DFT results

Within r²SCAN with semicore states, an O atom (bonded to 4 In at 2.18 to 2.26 Å) in a-InGaO (In:Ga = 3:1) (defect-free quenched configuration #5) (remark: such values missed their lab check; a learned potential made the glass) is found to have a quadrupole coupling C_Q of ¹⁷O of -2.69 MHz.
An O atom (bonded to 3 Ga; 3.81 Å from the defect) at an O vacancy (charge 0; the missing O was bonded to 3 Ga; nearest metals Ga at 1.5 Å, Ga at 1.7 Å, Ga at 2.9 Å, Ga at 3.0 Å and Zn at 3.5 Å) in amorphous Ga-Zn oxide (Ga:Zn = 5:1) was studied in r2SCAN (remark: such values missed their lab check; a learned potential made the glass), where its quadrupole coupling C_Q of ¹⁷O equals 5.23 MHz and its field-gradient asymmetry η equals 0.32.
Ir(CH2CHCH2)(CO)3(ads) → Ir(CH2CHCH)(CO)3(ads) + H(ads) on the Ir(111) surface was studied in optB88-vdW//rev-vdW-DF2 (remark: the same calculation in rev-vdW-DF2 missed its lab check; the barrier may be far too high, as the path may not begin at the reactant's lowest pose; it probably has a faster way to split), where its energy of the transition state relative to the gas-phase reactant equals -3.02 eV.
Beryllium at a substitutional site paired with tin at a substitutional site in diamond (carbon) (most stable geometry for each charge state) was studied in HSE06, where its transition level above the valence band top at a hydrostatic volume change of -1.5% (0/-1) equals 5.059 eV, its transition level above the valence band top at a hydrostatic volume change of +1.5% (0/-1) equals 4.871 eV, its transition level above the valence band top at -2% biaxial strain in the (001) plane in the most favourable orientation (0/-1) equals 5.041 eV, its transition level above the valence band top at +2% biaxial strain in the (001) plane in the most favourable orientation (0/-1) equals 4.497 eV, its transition level above the valence band top at -1% strain under uniaxial stress along [110] in the most favourable orientation (0/-1) equals 5.015 eV and its transition level above the valence band top at +1% strain under uniaxial stress along [110] in the most favourable orientation (0/-1) equals 4.893 eV.
LiF (lithium fluoride) (Fm-3m) (under (111)[11-2] shear, all other stress components relaxed) was studied in HSE06 on r²SCAN geometries (remark: past the first instability in r2SCAN; on a coarse k-mesh that may miss the band edges), where its band gap (at r2SCAN's highest stress) equals 9.49 eV.
The ligand transfer Cl* + Sn(acac)2 → acac* + SnCl(acac), which hands acac to a top Ni atom (originally bonded to 5 Cl) on (10-14)-oriented NiCl2 surface (surface unit cell of 1.44 nm²) was studied in r²SCAN+rVV10 (remark: this method missed its lab check on barriers; a higher saddle may lie on the way; a lower path may exist; crowded by its periodic images; no saddle was found; the barrier may be largely the molecule's release from another site), where its overall barrier (largest rise from any state to a later one, desorption included) equals 1.25 eV.
The Mn-B pair (Mn on Cu's site and interstitial B) in Cu (Fm-3m) (108-site supercell, 4.07 Å apart, sharing 1 host neighbour, B beside 6 Cu) was studied in r2SCAN (remark: not checked against measurements; the lone B has another site of nearly the same energy), where its binding energy (positive if they attract) equals -0.009 eV.
Ce-substituted perovskite CaTiO3 (1 Ce on Ti sites per 8 formula units) (stress-relaxed, space-group P1, pseudocubic cell edges a ≤ b ≤ c) was studied in PBEsol on r²SCAN+rVV10 geometries (remark: not checked against measurements), where its mean Born effective charge of Ce along a equals 5.78 e, its mean Born effective charge of Ce along b equals 5.81 e, its mean Born effective charge of Ce along c equals 5.95 e, its mean Born effective charge of O along a equals -2.90 e, its mean Born effective charge of O along b equals -2.88 e and its mean Born effective charge of O along c equals -2.86 e.
An In atom (with a share of the trapped electrons; neighbours O at 2.17, 2.23, 2.32 and 2.55 Å; nearest metal In at 2.86 Å; 4.03 Å from the defect) at an O vacancy holding one H (charge -1; as H on metal; the missing O was bonded to 3 Ga; nearest metals Ga at 1.9 Å, Ga at 2.1 Å, Ga at 2.4 Å, Ga at 2.7 Å and Ga at 3.4 Å) in a-InGaO (In:Ga = 1:2) was studied in HSE06 on r²SCAN geometries (remark: such values missed their lab check, which had only other elements; a learned potential made the glass; it may ionize in a larger cell; metals trap two of the electrons, and in HSE06 such forms are almost never as stable as charge +1), where its quadrupole coupling C_Q of ¹¹⁵In equals 172 MHz and its field-gradient asymmetry η equals 0.42.
Within optB88-vdW//rev-vdW-DF2, the elementary step *Hf(NH2)Cl4 → *Hf(HCl)(NH)Cl3 on the Hf/N-terminated (100) surface of HfN (remark: the same calculation in rev-vdW-DF2 missed its lab check; no saddle was found on the path) is found to have an energy of the proposed path's top above the adsorbed reactant of 1.85 eV.
Hafnium-site copper in zircon-type hafnium silicate (charge -2, spin 1/2, about C2v symmetry, nucleus: Cu with 4 O at 2.06 to 2.11 Å, part of the defect and with the most spin) was studied in r²SCAN on HSE06 geometries (remark: transition-metal guests' couplings missed their lab check; the orbital term is left out, and may be large), where its axial ⁶³Cu hyperfine coupling b (A∥ = a + 2b) equals -278 MHz.
The reaction F* + H* → HF(g) (recombinative desorption) at two top atoms that face each other across a trough (Ge-F and Ge-H) on Ge(110) with H termination away from the reaction site (surface cell area 1.36 nm²) was studied in r²SCAN+rVV10 (remark: not checked against measurements), where its reaction energy (to the separated products) equals 2.09 eV, its reaction energy (to the adsorbed products, before desorption) equals 1.86 eV and its desorption energy of the gaseous product equals 0.22 eV.
An O atom (bonded to 1 In and 2 Ga; 2.66 Å from the defect) at an O vacancy holding two H (charge 0; as two H on metals; the missing O was bonded to 1 In and 2 Ga; nearest metals Ga at 2.0 Å, In at 2.0 Å, Ga at 2.4 Å, Ga at 3.0 Å and Ga at 3.2 Å) in a-InGaO (In:Ga = 1:5) was studied in r2SCAN (remark: such values missed their lab check; a learned potential made the glass), where its quadrupole coupling C_Q of ¹⁷O equals 4.55 MHz and its field-gradient asymmetry η equals 0.54.
Within PBEsol ΔSCF on r²SCAN+rVV10 geometries, a C atom (in a molecule with no bond to the surface; bonded to 2 H, C and S; one of 2 alike) of intact adsorbed Et2S on α-cristobalite SiO2(101) with 4.9 single silanols per nm² (coverage 0.61 per nm²) (remark: not checked against measurements) is found to have a core-level C 1s binding-energy shift (relative to C bonded to 2 H, C and S in gaseous Et2S) of -0.38 eV.
Ru on Cd's site in Mg3CdTe4 (P-43m) (an ordered alloy) was studied in r²SCAN+rVV10, where its Bader charge of the Ru atom (defect charge +2) equals 0.17 e, its Bader charge of the Ru atom (defect charge +1) equals 0.22 e, its Bader charge of the Ru atom (defect charge 0) equals 0.41 e and its Bader charge of the Ru atom (defect charge -1) equals 0.16 e.
Within r²SCAN+rVV10 on rescaled rev-vdW-DF2 geometries, Sc in place of one Ni atom 0.3 Å below the Ni/Si-terminated NiSi(111) surface (axes b < a < c, Sc relaxes off the site) (remark: the same calculation in rev-vdW-DF2 missed its lab check on pure metals; a host atom moved far off its site; reference state: metastable, as a structure with a displaced host atom lies lower) is found to have a segregation energy (from the like site 4.0 Å deep, negative if this site is favored) of -2.29 eV.